First-principles data

crystal, symmetry, method, "E_mix (ref. Pt3Cu2 and Pd3Cu2, both R-3m) [meV atom⁻¹]"
Pd5PtCu4, P2/m, HSE, 2.060